Calculated properties

According to rev-vdW-DF2, the rearrangement of surface-bound C6 from its cyclic to its open-chain isomer on the Mo (110) facet (chain-C6: a chain of bare carbon atoms, ring-C6: a ring of bare carbon atoms) (remark: the saddle has no imaginary mode on a rigid slab; the barrier may be too low, as DFT didn't follow the whole path) has a C–C distance at the transition state (breaking bond) of 2.15 Å, a q_ads(TS), net Bader charge of -2.96 e and a zero-point vibrational energy correction to the forward reaction barrier of -0.06 eV.
According to ωB97M-V//ωB97X-D3(BJ), loss of Br⁻ from gaseous WCl3Br2⁻ to give WCl3Br (remark: not checked against measurements) has a ΔE of dissociation at 0 K of 2.36 eV.
According to rev-vdW-DF2//r²SCAN+rVV10, the reaction Ru(tmm)(CO)3 → Ru(tmm)(CO)3* (between the inhibitors; Ru(tmm)(CO)3 = tricarbonyl(trimethylenemethane)ruthenium) at a full inhibitor layer of isopropanol (bound by iPrOH → C3H7O* + ½ H2; 3.8 per nm²) on Ru (0001), bare (supercell area of 1.57 nm²) (remark: not checked against measurements; other bonds change too) has a reaction energy with the products still adsorbed, referenced to the separated reactants of -1.47 eV.
At the r²SCAN with semicore states level, a Zn atom (bonded to 4 O at 1.90 to 2.16 Å) in amorphous In-Ga-Zn oxide (In:Ga:Zn = 5:1:6) (defect-free, quenched sample 2) (remark: such values missed their lab check; a learned potential made the glass; the sign means little, as η is near 1) shows a ⁶⁷Zn quadrupole coupling C_Q (eQV_zz/h) of 23.9 MHz.
At the PW6B95-D3(BJ)//ωB97X-D3(BJ) level, the gas-phase formation of AlH(C2H5)2 and AlH2(C2H5) from Al(C2H5)3 and AlH3 via ligand exchange (remark: not checked against measurements) shows an enthalpy of reaction at 298 K of -0.6 kJ/mol.
According to transition-state theory on r²SCAN+rVV10 (no better than guessing on published processes), the initial uptake of RuO4 after the inhibitor pivalic acid (100 Pa; a full layer wherever it stays) on clean TiN(100) vs. amorphous Si3N4 (4.3 NH2/nm², 4.3 NH/nm²) (gas-phase precursor at a pressure of 10 Pa) (remark: this method missed its lab check on sticking probabilities; first steps on ideal surfaces, not a film's selectivity; one patch of a glass that a learned potential made; the limits are for a further step that takes 1 s or no time; the slab has a lower form; this approach missed its lab check on selectivity; uptake on Si3N4 is rough; uptake on TiN(100) is rough) has a lower limit of log10(uptake rate on TiN(100) / uptake rate on Si3N4) at 150 °C of 7.5 and an upper end of the estimated range of log10 of the TiN(100)-to-Si3N4 uptake rate ratio at 150 °C of 14.2.
According to r²SCAN+rVV10, Si2H6 adsorbed on amorphous SiO2 with 4.1×10¹⁴ OH/cm² (supercell area of 1.45 nm²) (remark: not checked against measurements; one patch of a glass that a learned potential made; the slab has a lower form) has a non-dissociative adsorption energy (negative if bound) of -0.51 eV.
According to rev-vdW-DF2, solid Sr(thd)2(thf)4 (molecular crystal, space group C2/c, Z = 2 in the primitive cell) (remark: this method missed its lab check on differences between like compounds; this functional's sublimation energies depend on the pseudopotentials) has a vibrationless sublimation energy Δ_subE at 0 K of 202.9 kJ/mol, an enthalpy of sublimation at 298 K, estimated as the static sublimation energy minus 2RT of 197.9 kJ/mol, an intermolecular cohesive energy (molecules fixed in their crystal conformation) of 214.0 kJ/mol and a molecular relaxation energy (gas-phase minimum minus isolated molecule at its crystal geometry) of -11.1 kJ/mol.
At the r²SCAN+rVV10 level, polar orthorhombic (Pca21) ZrO2 with Y on 3.12% of the cation sites and Nb on 3.12% of the cation sites (stress-free, one quasi-random Zr30YNbO64 cell, uniform polarization reversal through the tetragonal structure) (remark: not checked against measurements) shows an energy barrier to polarisation reversal, ΔEb of 37.1 meV per formula unit, an energy of the switched state referenced to the as-built state, dopants staying on the same sites of -1.9 meV per formula unit and a switched charge density along c divided by two (Ps) of 53.3 μC/cm2.
According to RPBE on r²SCAN+rVV10 geometries, one Rh atom on a free-standing octahedral (1T) PtSe2 monolayer missing one Se atom from the upper face and a nearest Se atom from the lower face (remark: not checked against measurements; leaving the opening costs more) has a cross-layer diffusion barrier starting at the landing site of 1.46 eV.
According to r²SCAN with HSE06 band edges, an Al interstitial (Al(i)) in diamond-cubic Ge (growth conditions chosen to minimise the dopant's formation energy, Al chemical potential 0 eV referenced to the element) (remark: an unsure finite-size correction; a lower state may be missing; not checked against measurements) has a defect formation energy at the valence band maximum (q = +1) of 2.71 eV and an energy of defect formation with the Fermi level at the gap centre of 3.09 eV.
According to DFT-PBEsol, a freestanding (10-10) thin film (t = 0.64 nm) of Co [P63/mmc] (thickness 6 atomic layers, cobalt outermost on each face, cut 0.71 Å above the subsurface layer, 300 K, current flow in the [1-210] direction, resolved by atomic-sphere projection) has a layer-resolved ballistic conductance fraction (layer 1 from the top) of 18.1 %, a layer-resolved ballistic conductance fraction (layer 2 from the top) of 15.8 % and a layer-resolved ballistic conductance fraction (layer 3 from the top) of 16.1 %.
At the HSE06 on r²SCAN geometries level, a Ga atom (neighbours O at 1.90, 1.90, 1.97, 1.99 and 2.02 Å; nearest metal Ga at 2.88 Å; 5.86 Å from the defect) at an O vacancy holding one H (charge 0; as H on metal; the missing O was bonded to 3 Ga; nearest metals Ga at 1.7 Å, Ga at 1.9 Å, Ga at 2.2 Å, In at 3.1 Å and Ga at 3.4 Å) in amorphous InGaO_x (In/Ga = 1/5) (remark: a learned potential made the glass; this form is never the stable one in HSE06) shows a s-like net spin within the atom's PAW radius of 0.008 electrons, a p-electron spin moment of the atom within its PAW sphere of 0.007 electrons and a local d spin magnetization in the PAW sphere of 0.001 electrons.
According to PBE0-D3(BJ)//ωB97X-D3(BJ), the gas-phase ion-pair formation e⁻ + RhMeCl → RhCl⁻ + CH3⁺ + e⁻ (remark: not checked against measurements) has a 0 K thermochemical limit for the reaction of 10.62 eV.
According to collision-limit rate theory on r²SCAN-D4//ωB97X-D3(BJ), Co(CH2CHCH2)(CO)2 + SiH2Cl2 → CoH(CH2CHCH2)(SiHCl2)(CO)2 (gas phase, oxidative addition) (remark: the same calculation in ωB97M-V missed its lab check on rates; no saddle was found, and the real rate may be far lower; a species has a lower, rearranged form; may be far slower at low pressure; the bond is only partly broken in the product) has a log10 of the upper-bound bimolecular rate constant in cm³/(molecule·s) at 100 °C (high-pressure limit) of -9.6, a log10 of the upper-bound bimolecular rate constant in cm³/(molecule·s) at 200 °C (high-pressure limit) of -9.6, a log10 of the upper-bound bimolecular rate constant in cm³/(molecule·s) at 300 °C (high-pressure limit) of -10.2 and a log10 of the upper-bound bimolecular rate constant in cm³/(molecule·s) at 400 °C (high-pressure limit) of -10.8.
At the DFT-r2SCAN level, a B interstitial (B(i)) in Si2ON2 [Cmc21] shows a Q_Bader(B), q = -3 of -1.18 e.
According to DFT-r2SCAN, an O atom (bonded to 1 In and 3 Zn; 3.32 Å from the defect) at an O vacancy (charge +2; the missing O was bonded to 1 In and 3 Zn; nearest metals In at 2.1 Å, Zn at 2.3 Å, Zn at 2.7 Å, Zn at 3.1 Å and Zn at 3.2 Å) in amorphous In-Zn oxide (In:Zn = 1:3) (remark: such values missed their lab check; a learned potential made the glass) has a ¹⁷O NMR quadrupolar coupling parameter C_Q of 2.28 MHz and an asymmetry parameter of the nuclear quadrupole interaction of 0.78.
At the ωB97M-V//ωB97X-D3(BJ) level, gaseous Si(SiCl3) (name: (trichlorosilyl)silicon) shows a Si-centred 3p character of the orbital holding the additional electron in the structurally relaxed anion of 91 %, a Cl-centred 3p character of the orbital holding the additional electron in the structurally relaxed anion of 5 % and a r_rms (added-electron orbital, anion at its optimized geometry) of 1.9 Å.
At the r²SCAN+rVV10 level, rutile TiO2 with 2 Ca for Ti and 2 O vacancies in 8 formula units (lowest arrangement found, stress-free, space group Ima2, the ideal rutile cell's axes a ≤ b) (remark: not checked against measurements; the rutile cell is probably only metastable; the rutile cell is partly reconstructed; undoped rutile TiO2 comes out much too soft; includes local shifts around the defects) shows an average Ti polar off-centering along a of 0.004 Å, an average polar shift of Ti in the b direction of 0.004 Å, a mean polar displacement Δ_Ti along c of 0.000 Å and an ionic polarization P_ion (nominal charges) of 7.9 μC/cm2.
At the HSE06 on r²SCAN+rVV10 geometries level, an unsupported (010) nanosheet comprising 6 cationic layers of m-HfO2 (P21/c) (with 1 adsorbed H2O per face in a 26 Å² surface unit cell) (remark: not checked against measurements) shows an E − E_ref (ref.: bulk monoclinic P21/c with isolated H2O at 0 K) of 182.3 meV per cation.
According to r²SCAN+rVV10, the Wulff shape of anatase (I41/amd) TiO2 (with water at a chemical potential of -1.0 eV from a free molecule's energy at 0 K, built from the faces (001), (100), (101), (110), (112)) (remark: not checked against measurements) has an area share of the (101) faces of 29 %, an area share of the (001) faces of 7 %, an area share of the (112) faces of 61 %, an area share of the (100) faces of 3 % and an area share of the (110) faces of 0.0 %.
At the harmonic transition-state theory on RPBE//rev-vdW-DF2 level, the reaction Rh(acac)(cod)* → Rh(cod)* + acac* on Rh(111) precovered with 5.7 NH per nm² (1.57 nm² cell, acac: acetylacetonate, cod: 1,5-cyclooctadiene) (remark: may be too fast, as any rise to the separated fragments isn't counted; the reactant is unbound in this method, so this means little) shows a log10 of the forward rate constant in s⁻¹ at 200 °C of -17.0, a log10 of the forward rate constant in s⁻¹ at 300 °C of -12.0 and a log10 of the forward rate constant in s⁻¹ at 400 °C of -8.5.
At the HISS level, interstitial O2 in a-InGaZnO with In:Ga:Zn = 10:1:1 (at a void-edge site hosting molecular O2 (S = 1) at q = 0, one O coordinated to In at 2.43 Å and the other to no metal) (remark: a learned potential made the glass; not checked against measurements, and a related check on crystals missed; one site in one model) shows a (0/2-) CTL below the CBM of 0.96 eV, a (0/-) CTL below the CBM of 1.14 eV and a (-/2-) CTL below the CBM of 0.78 eV.
At the HSE06 ΔSCF level, a Hf atom (bonded to 5 O at 1.94 to 2.32 Å and 1 Zr at 3.38 Å; 1.8 Å from the defect's centre; 1.5 Å into the orthorhombic Hf0.5Zr0.5O2 from the interface) at an O vacancy (charge -2; 1.8 Å into the orthorhombic Hf0.5Zr0.5O2 from the interface) in a stack of orthorhombic Hf0.5Zr0.5O2(100) on amorphous SiO2 (remark: atoms' shifts narrowly missed their lab check; one small model of the interface; the alloy is an ordered stand-in; the frozen core made Hf's shifts 21% too large in test molecules) shows a ΔEB(Hf 4f) relative to the same atom in the defect-free system of -2.03 eV.
According to r²SCAN-D4//ωB97X-D3(BJ), the gas-phase dissociative ionization e⁻ + Mo(NtBu)2Cl → Mo(NtBu)2 + Cl⁺ + 2 e⁻ (remark: not checked against measurements; a ground state's spin is unsure) has a 0 K thermochemical limit for the reaction of 17.85 eV.
At the RPBE//r²SCAN+rVV10 level, the reaction Zr(HCOO)* + F* + HCOOH(g) → Zr(HCOO)2* + HF(g) at a top Zr atom (originally bonded to 6 F) on β-ZrF4 (100) surface (cell area 1.54 nm²) (remark: not checked against measurements) shows a reaction energy of ligand uptake of 0.67 eV.
According to RPBE//rev-vdW-DF2, *AlCl2I → *AlClI + *Cl on the Al/Rh-terminated RhAl(110) facet (remark: a pose with a barely broken bond is lower; the saddle has no imaginary mode on a rigid slab) has a forward activation barrier from the adsorbed reactant of 0.06 eV.
At the r²SCAN ΔSCF on r²SCAN+rVV10 geometries level, a Hf atom (in Cl3Hf; bonded to 3 Cl, and to 2 O of the surface) of the adsorbed product of the step HfCl4 → HfCl3* + Cl* on clean (10-10) surface of wurtzite ZnO (areal coverage of 0.75 per square nanometer) (remark: not checked against measurements; the product may have lower forms; less sure for a transition metal in a compound) shows a Hf 4f7/2 XPS shift due to initial-state effects, relative to Hf with 4 bonded Cl neighbors in HfCl4 vapor of -0.26 eV.
At the rev-vdW-DF2 level, CH3CH2CH2CH3 adsorbed on an aluminum-terminated γ-TiAl(110) slab shows a C–C bond distance in the adsorbate of 1.53 Å.
According to rev-vdW-DF2, SiI adsorbed on Si-terminated CoSi2(111) has a minimum Si(ads)-Si(surf) bond distance of 2.47 Å, a nearest surface Co distance from adsorbate Si of 2.51 Å and a d(Si–I) in the adsorbate of 2.49 Å.
At the DFT-HSE06 level, antisite Ga on the N sublattice (Ga(N)) in wurtzite GaN (M_tot = 3 μ_B at q = +1, M_tot = 2 μ_B at q = 0) (remark: such values missed their lab check) shows a lattice relaxation energy in charge state +1, starting from the relaxed structure of charge state 0 of 0.56 eV, a Huang–Rhys factor S for relaxation in charge state +1 from the geometry of charge state 0 of 14, an effective mode energy in charge state +1, one-dimensional +1/0 configuration coordinate of 34 meV, a lattice relaxation energy in charge state 0, starting from the relaxed structure of charge state +1 of 0.59 eV, a Huang–Rhys factor S for relaxation in charge state 0 from the geometry of charge state +1 of 14 and an effective mode energy in charge state 0, one-dimensional +1/0 configuration coordinate of 37 meV.
At the rev-vdW-DF2 level, the reaction CH3CHO* → CH3CO* + H* on Si-terminated IrSi(011) (axes b < a < c) (remark: not checked against measurements) shows a ΔrE for separately adsorbed species of -0.11 eV.